According to r²SCAN, tetragonal Rb3SbO4 (space group I-42m) has a formation energy of -1.65 eV per atom.
According to r2SCAN+rVV10, monoclinic GeCl4 (tetrachlorogermane) (space group P21/c) has a formation energy of -1.16 eV per atom.
According to r²SCAN, orthorhombic Cs2CoS2 (space group Ibam) has a formation energy of -1.05 eV per atom.
At the r²SCAN level, orthorhombic Ca2Rh2Ge (space group Fdd2) shows a formation energy of -0.70 eV per atom.
At the PBE level, Cs2PbZnF6 (space group Fm-3m) shows a formation energy of -2.51 eV per atom.
At the r²SCAN level, hexagonal Pd6Sn2Si (space group P-62m) shows a formation energy of -0.62 eV per atom.
When RbClO4 (Pnma) is measured, the formation enthalpy is -437.19 kJ/mol (298 K). At the r²SCAN level, orthorhombic rubidium perchlorate shows a formation energy of -0.74 eV per atom.
At the r2SCAN+rVV10 level, trigonal Cr3TeBr6Cl (space group P3m1) shows a formation energy of -1.03 eV per atom.
At the r2SCAN+U level, rhombohedral Li5Ti3O8 (space group R-3m) shows a formation energy of -2.84 eV per atom.
According to PBE0, Ba2ZnF6 (space group I4/mmm) has a formation energy of -3.53 eV per atom.
According to HSE06+D3, tetragonal KBiS2 (potassium bismuth disulfide) (space group I41/amd) has a formation energy of -0.81 eV per atom.
Experiment gives TiNi3 (hexagonal, P63/mmc) a formation enthalpy of -33.5 kcal/mol, or -0.363 eV/atom (298 K). At the r²SCAN level, TiNi3 (space group P63/mmc) shows a formation energy of -0.46 eV per atom.
According to r²SCAN, LiAgCl4 (space group C2/m) has a formation energy of -0.92 eV per atom.
At the r²SCAN level, NaFe4Sb12 (space group Im-3) shows a formation energy of -0.02 eV per atom.
At the r²SCAN level, Y2GaAl7 (space group C2/m) shows a formation energy of -0.37 eV per atom.
According to r2SCAN+U, orthorhombic Pb3VO5 (space group Cmcm) has a formation energy of -1.76 eV per atom.
At the r²SCAN level, monoclinic Nd4N2Se3 (space group C2/c) shows a formation energy of -2.01 eV per atom.
According to r²SCAN, hexagonal Sr5CdSn3 (space group P63/mcm) has a formation energy of -0.61 eV per atom.
According to r²SCAN, Li3CuW2O8 (space group R-3m) has a formation energy of -2.14 eV per atom.
At the PBE level, tetragonal Mn2NiCuSb2 (space group P-4m2) shows a formation energy of -0.03 eV per atom.
At the r²SCAN level, tetragonal Ba2GaAl3Si4 (space group P-4m2) shows a formation energy of -0.33 eV per atom.
At the PBEsol level, monoclinic K4PbO3 (space group Cc) shows a formation energy of -1.19 eV per atom.
At the r2SCAN+U level, BaGd2NiO5 (space group Immm) shows a formation energy of -3.06 eV per atom.
According to r²SCAN, monoclinic V2WO8 (space group C2) has a formation energy of -2.37 eV per atom.